When BeHgSi2As4 (I-4) is calculated with SCAN (remark: doubtful), the electron effective mass is 0.29 m_e. When C7H5Br2NO2 (P-1, no. 2) is calculated with r2SCAN+D3(BJ) (remark: doubtful), the electron effective mass is 5.61 m_e.